DFT results

1. Ge(100)-2×1:H, with a single H on every dimer atom, reaction Ge-H* + SiHCl3 → Ge-Cl* + SiH2Cl2, simulation cell cross-section 1.28 nm²: r²SCAN+rVV10 (remark: not checked against measurements) reaction energy from the separated reactants to the adsorbed products -0.09 eV, E(separated products) − E(separated reactants) 0.17 eV, reaction energy for desorption of the gaseous product 0.25 eV
2. Si₀.₅Ge₀.₅(100)(2×1) at 1 ML H coverage (one H on each dimer atom), reaction MoF6 → MoF5* + F* (opening one of the surface's Si-Ge bonds), simulation cell cross-section 1.22 nm²: optB88-vdW//r²SCAN+rVV10 (remark: r2SCAN+rVV10 missed its lab check on barriers; a spin crossing wasn't calculated; from a constrained structure, not a true saddle; its electronic state is in doubt; one random arrangement of the alloy; the path was followed in a higher electronic state) transition-state energy referenced to the reactants at infinite separation 0.21 eV